According to r2SCAN+rVV10, K5CuO2Se (P4/mmm) has a Cu–O nearest-neighbor distance of 1.78 angstrom, a K–O nearest-neighbor distance of 2.60 angstrom and a K–Se nearest-neighbor distance of 3.45 angstrom.

At the r2SCAN+rVV10 level, KPuGe$_2$Br$_8$ (P$\bar{1}$) shows a Ge–Br nearest-neighbor distance of 2.46 angstrom, a Pu–Br nearest-neighbor distance of 2.86 angstrom and a K–Br nearest-neighbor distance of 3.16 angstrom.

According to DFT-r2SCAN, Y4Cu3Sb8 (I-42m) has a Cu–Sb nearest-neighbor distance of 2.59 angstrom, a nearest-neighbour Sb–Sb distance of 3.06 angstrom and an Y–Cu nearest-neighbor distance of 3.17 angstrom.

According to r2SCAN+rVV10, C$_{14}$H$_{16}$O$_8$S (P2$_1$) has a H–O nearest-neighbor distance of 0.97 angstrom, a C–H nearest-neighbor distance of 1.08 angstrom, a C–O nearest-neighbor distance of 1.20 angstrom, a nearest-neighbour C–C distance of 1.39 angstrom and an O–S nearest-neighbor distance of 1.43 angstrom.

According to DFT-r2SCAN, YPtSn (Pnma) has a Pt–Sn nearest-neighbor distance of 2.68 angstrom and an Y–Pt nearest-neighbor distance of 3.03 angstrom.

According to DFT-r2SCAN, Ce$_5$PrN$_6$ (C2/m) has a Ce–N nearest-neighbor distance of 2.48 angstrom and a Pr–N nearest-neighbor distance of 2.61 angstrom.

According to DFT-r2SCAN, RhCu2 (P-3m1) has a nearest-neighbour Cu–Cu distance of 2.51 angstrom and a nearest-neighbour Rh–Rh distance of 2.62 angstrom.

According to DFT-r2SCAN, Na$_2$CaBiF$_8$ (Pmmm) has a Bi–F nearest-neighbor distance of 2.19 angstrom, a Na–F nearest-neighbor distance of 2.26 angstrom and a Ca–F nearest-neighbor distance of 2.33 angstrom.

At the r2SCAN+rVV10 level, Ca5As8 (C2/m) shows a nearest-neighbour As–As distance of 2.38 angstrom and a Ca–As nearest-neighbor distance of 3.00 angstrom.

According to r2SCAN+rVV10, Sr2GeCl6 (P21/c) has a Ge–Cl nearest-neighbor distance of 2.61 angstrom and a Sr–Cl nearest-neighbor distance of 2.91 angstrom.

According to DFT-r2SCAN, LaAcO$_2$(O$_2$) (Cm) has a nearest-neighbour O–O distance of 1.49 angstrom, a La–O nearest-neighbor distance of 2.42 angstrom and an Ac–O nearest-neighbor distance of 2.47 angstrom.

According to DFT-r2SCAN, ZrTi2Ni3PdAs4 (Pm) has a Ni–As nearest-neighbor distance of 2.35 angstrom, a Pd–As nearest-neighbor distance of 2.43 angstrom, a Ti–As nearest-neighbor distance of 2.60 angstrom and a Zr–As nearest-neighbor distance of 2.60 angstrom.

At the DFT-r2SCAN level, Ti$_3$Ni$_3$Pd (P6$_3$/m) shows a Ti–Ni nearest-neighbor distance of 2.37 angstrom and a Ti–Pd nearest-neighbor distance of 2.71 angstrom.

At the r2SCAN+rVV10 level, C40H20F8N4O8 (P-1) shows a nearest-neighbour C–C distance of 1.36 angstrom.

According to r2SCAN+rVV10, KSb2Cl7 (P-1) has a Sb–Cl nearest-neighbor distance of 2.42 angstrom and a K–Cl nearest-neighbor distance of 3.20 angstrom.

According to r2SCAN+rVV10, monoclinic Rb3La2UTe6 (C2/m) has a U–Te nearest-neighbor distance of 3.20 angstrom, a La–Te nearest-neighbor distance of 3.24 angstrom and a Rb–Te nearest-neighbor distance of 3.64 angstrom.

At the r2SCAN+rVV10 level, KTlMgBr$_6$ (P$\bar{3}$1c) shows a Mg–Br nearest-neighbor distance of 2.67 angstrom, a Tl–Br nearest-neighbor distance of 2.76 angstrom and a K–Br nearest-neighbor distance of 3.22 angstrom.

According to DFT-r2SCAN, ordered Ba$_{0.2}$Ca$_{0.8}$ (Immm) has a nearest-neighbour Ca–Ca distance of 3.80 angstrom and a nearest-neighbour Ba–Ba distance of 3.97 angstrom.

At the DFT-r2SCAN level, CoPt12Cu3 (P4/mmm) shows a Co–Pt nearest-neighbor distance of 2.73 angstrom, a Pt–Cu nearest-neighbor distance of 2.73 angstrom and a nearest-neighbour Pt–Pt distance of 2.73 angstrom.

At the DFT-r2SCAN level, Ba$_2$MgAl$_2$ (C2/m) shows a nearest-neighbour Al–Al distance of 2.56 angstrom, a Mg–Al nearest-neighbor distance of 2.95 angstrom, a Ba–Mg nearest-neighbor distance of 3.49 angstrom and a Ba–Al nearest-neighbor distance of 3.53 angstrom.

At the DFT-r2SCAN level, Li$_2$Cu(AsO$_4$)(CO$_3$) (P2$_1$/m) shows a C–O nearest-neighbor distance of 1.25 angstrom, an As–O nearest-neighbor distance of 1.66 angstrom, a Cu–O nearest-neighbor distance of 1.84 angstrom and a Li–O nearest-neighbor distance of 1.96 angstrom.

At the r2SCAN+rVV10 level, Na$_2$BeGeTe$_4$ (I$\bar{4}$) shows a Be–Te nearest-neighbor distance of 2.43 angstrom, a Ge–Te nearest-neighbor distance of 2.60 angstrom and a Na–Te nearest-neighbor distance of 3.08 angstrom.

At the DFT-r2SCAN level, Ba$_2$ZnGa$_5$ (Cmcm) shows a nearest-neighbour Ga–Ga distance of 2.49 angstrom, a Zn–Ga nearest-neighbor distance of 2.54 angstrom and a Ba–Ga nearest-neighbor distance of 3.47 angstrom.

At the r2SCAN+U level, Na$_2$NiVF$_7$ (Imma) shows a V–F nearest-neighbor distance of 1.94 angstrom, a Ni–F nearest-neighbor distance of 1.96 angstrom and a Na–F nearest-neighbor distance of 2.21 angstrom.

At the DFT-r2SCAN level, AgZn$_5$Ga$_2$ (I4/mmm) shows an Ag–Zn nearest-neighbor distance of 2.64 angstrom, a nearest-neighbour Ga–Ga distance of 2.64 angstrom and a nearest-neighbour Zn–Zn distance of 2.64 angstrom.

At the DFT-r2SCAN level, PtCu$_9$Au$_2$ (P4/mmm) shows a nearest-neighbour Cu–Cu distance of 2.60 angstrom, a Pt–Cu nearest-neighbor distance of 2.60 angstrom and a Cu–Au nearest-neighbor distance of 2.63 angstrom.

At the DFT-r2SCAN level, A15 Mo$_3$Os (Pm$\bar{3}$n) shows a nearest-neighbour Mo–Mo distance of 2.48 angstrom and a Mo–Os nearest-neighbor distance of 2.78 angstrom.

According to DFT-r2SCAN, LaRhIrO$_6$ (P$\bar{3}$1c) has an Ir–O nearest-neighbor distance of 1.95 angstrom, a Rh–O nearest-neighbor distance of 2.00 angstrom and a La–O nearest-neighbor distance of 2.44 angstrom.

At the DFT-r2SCAN level, Nb$_3$Pt$_2$N (P4$_1$32) shows a Nb–N nearest-neighbor distance of 2.20 angstrom and a nearest-neighbour Pt–Pt distance of 2.65 angstrom.

At the DFT-r2SCAN level, Sc$_2$Zn$_5$In (Cmcm) shows a nearest-neighbour Zn–Zn distance of 2.46 angstrom, a Zn–In nearest-neighbor distance of 2.57 angstrom and a Sc–Zn nearest-neighbor distance of 2.89 angstrom.

According to r2SCAN+rVV10, GaSnCl$_3$ (R$\bar{3}$) has a Sn–Cl nearest-neighbor distance of 2.61 angstrom and a Ga–Cl nearest-neighbor distance of 2.88 angstrom.

At the DFT-r2SCAN level, TiMnAl$_2$ (Cmcm) shows a Mn–Al nearest-neighbor distance of 2.48 angstrom and a Ti–Mn nearest-neighbor distance of 2.71 angstrom.